Simulation summary

## Nb4CuSi [P4/mcc], dilute As solute
r2SCAN results
remark: it replaces Cu; with a chemical potential of -0.03 eV for the replaced atom
enthalpy of solution from the pure element: -2.69 eV

## Ag10Si3S11 [P-1], Cl on S's site, site 2i at 0.47 0.5 0.16, in the growth that favours it most
r²SCAN with HSE06 band edges results
E_form at the VBM (q = +1): -0.12 eV
E_form at the VBM (q = -1): 3.23 eV

## SrMo₀.₂₅Ru₀.₇₅O₃ [Pm-3m, no. 221], chemically disordered alloy
r²SCAN+U results
formation enthalpy: -2.26 eV atom⁻¹

## monoclinic CaSn(AsO₄)₂ (001) surface [C2/m, no. 12], terminated by half a plane of Ca over O, from the bulk band edges
HSE06 results
ionization potential (IP): 6.49 eV

## tetragonal CsV₂OS₂ (001) surface [P4/mmm, no. 123], terminated by half a plane of Cs over S
r2SCAN results
remark: The work function lies outside the usual range, so it may be wrong
on-site magnetic moment μ of the outermost V atoms: 1.60 μB

## TeSe2 [R-3m], (01-18) surface, ending in Se over Te
r²SCAN+rVV10 results
average surface stress (fxx + fyy)/2 (positive in tension): 0.2 N/m

## triclinic Al₁₇O₂₁N₃ [P1, no. 1], N antisite on the Al site, Wyckoff site 1a, x = 0.74, y = 0.37, z = 0.51
HSE06 results
remark: further charges may be stable
transition level ε(-2/-3) measured from the VBM: 3.67 eV
transition level ε(-2/-3) measured down from the CBM: 2.19 eV
transition level ε(-3/-4) measured from the VBM: 5.48 eV
transition level ε(-3/-4) measured down from the CBM: 0.38 eV

## rhombohedral ZrNBr [R-3m, no. 166], missing N atom
r²SCAN+rVV10 with HSE06 band edges results
remark: further charges may be stable
number of unpaired electrons (q = +3): 0.00
number of unpaired electrons (q = +2): 1
number of unpaired electrons (q = +1): 0.00

## ZnSnAs₁.₅P₀.₅ [I-42d, no. 122], chemically disordered alloy
r²SCAN+rVV10 results
atomic volume: 24.3 Å^3/atom

## BaLa2PtO5 [P4/mbm], (110) surface, ending in half a plane of Ba2O2 over La
r2SCAN results
energy of filled surface states above the top of the valence band: 0.10 eV
average surface stress (fxx + fyy)/2 (positive in tension): 0.6 N/m

## 2H-MoS₂ [P6₃/mmc, no. 194], Re atom occupying a Mo lattice site paired with a C atom occupying a S lattice site
HSE06 results
remark: the donor level of Re_Mo is probably too deep
E_bind for EF at the VBM (energy released on pairing): 0.19 eV
E_bind for EF at midgap (energy released on pairing): 0.71 eV
E_bind for EF at the CBM (energy released on pairing): 0.78 eV
E_bind for neutral defects (energy released on pairing): 1.08 eV

## C8H7EuO9S [P-1]
r²SCAN+rVV10 results
monolayer electron affinity χ: 6.48 eV
net moment μ_net of the free-standing layer: 6 μB per formula unit
monolayer thickness between outermost atomic centers: 8.86 Å
centre-to-centre layer separation in the crystal: 8.70 Å
shortest interlayer contact distance d_min: 1.84 Å

## defect chalcopyrite ZnGa₂Te₄ [I-4, no. 82], Si atom occupying a Ga lattice site, 2b (0 0 0.5), allowed μi giving the lowest defect E_form
r²SCAN+rVV10 with HSE06 band edges results
E_form at the VBM (q = +1): -0.23 eV
E_form at the VBM (q = 0): 1.38 eV
E_form at the VBM (q = -1): 2.76 eV

## beta-Si₃N₄ [P6₃/m, no. 176], Si antisite on the N site paired with a Hf atom occupying a Si lattice site
HSE06 results
remark: Hf_Si–Si_N(+3) may not be converged
transition level ε(+3/+1) measured from the VBM: 1.62 eV
transition level ε(+3/+1) measured down from the CBM: 4.15 eV

## triclinic AgC₃N₂H₆S [P-1, no. 2], O atom occupying a N lattice site, 2i site at (0.4, 0.26, 0.93)
r²SCAN+rVV10 with HSE06 band edges results
remark: further charges may be stable
no-phonon line energy for hole trapping by the defect in charge state -1: 2.23 eV
dFC (hole capture, initial charge state -1): 0.88 eV
PL peak position for radiative hole capture by the -1 charge state: 1.34 eV
300 K emission peak width (FWHM) for capture of a VBM hole by the -1 charge state: 0.57 eV

## tetragonal ZnSiSb₂ [I-42d, no. 122], P atom occupying a Si lattice site
r²SCAN+rVV10 with HSE06 band edges results
no-phonon line energy for hole trapping by the defect in charge state 0: 0.64 eV
dFC (hole capture, initial charge state 0): 0.08 eV
PL peak position for radiative hole capture by the 0 charge state: 0.57 eV
300 K emission peak width (FWHM) for capture of a VBM hole by the 0 charge state: 0.15 eV